Calculated properties

According to optB88-vdW, Zn₃TlPAs₂ in P6̄m2 ((0001) in-plane biaxial strain of +0.5%) has a density of states within about 0.2 eV of the Fermi level of 0.530 states/eV per atom, an energy relative to the unstrained cell of 0.473 meV/atom and a mean in-plane stress, positive in tension of 0.454 GPa.
At the optB88-vdW level, B2 TiRh in Pm3̄m shows a density of states within about 0.2 eV of the Fermi level of 1.479 states/eV per atom and a mean Fermi velocity of 3.360 10⁵ m/s.
At the DFT (PBE) level, intermetallic NiAl₇ in C2/m ((001) in-plane biaxial strain of -0.75%) (remark: doubtful: the k-mesh, or the interpolation on it, may be too coarse) shows a density of states within about 0.2 eV of the Fermi level of 0.399 states/eV per atom.
At the r2SCAN meta-GGA level, copper gallium carbide (CuGaC) in F4̄3m shows a density of states within about 0.2 eV of the Fermi level of 0.022 states/eV per atom.
According to rev-vdW-DF2, zirconium titanium nitride (ZrTi₂N₃) in P3̄m1 (+1.5% [0001] uniaxial strain, lateral dimensions fixed) has a density of states within about 0.2 eV of the Fermi level of 0.379 states/eV per atom, an energy relative to the unstrained cell of 3.278 meV/atom and a uniaxial stress, positive in tension of 6.633 GPa.
At the DFT (PBEsol) level, intermetallic CoRuCuAl in I4̄m2 (constrained to the CoNiCuAl lattice) shows a density of states within about 0.2 eV of the Fermi level of 1.002 states/eV per atom, a mean Fermi velocity of 2.173 10⁵ m/s, a spin polarisation near the Fermi level of -24.16 % and a largest spin moment on one atom of 0.857 μB.
At the r2SCAN meta-GGA level, Ga₃SbS₄ in I4/mmm ((001) plane strained biaxially by -4.5%, remaining dimensions unchanged) (remark: doubtful) shows a density of states within about 0.2 eV of the Fermi level of 0.386 states/eV per atom.
According to LAK, Zr₃Se₄Te₂ in P3m1 has a density of states within about 0.2 eV of the Fermi level of 0.106 states/eV per atom.
At the DFT (PBEsol) level, RuCoSi₂Sb₂ in R3m ((0001) plane strained biaxially by +1%, remaining dimensions unchanged) shows a density of states within about 0.2 eV of the Fermi level of 0.326 states/eV per atom, an energy relative to the unstrained cell of 3.007 meV/atom and a mean in-plane stress, positive in tension of 2.807 GPa.
At the rev-vdW-DF2 level, Sn3Ge7 in R3m (remark: doubtful) shows a density of states within about 0.2 eV of the Fermi level of 0.079 states/eV per atom.
At the DFT (PBE) level, ilmenite-type AgBiO₃ ((0001) in-plane biaxial strain of -0.8%) (remark: doubtful) shows a density of states within about 0.2 eV of the Fermi level of 0.221 states/eV per atom.
At the DFT (PBE) level, zirconium oxide (Zr₃O) in R3̄c (+1.5% [0001] uniaxial strain, lateral dimensions fixed) (remark: doubtful) shows a density of states within about 0.2 eV of the Fermi level of 0.446 states/eV per atom.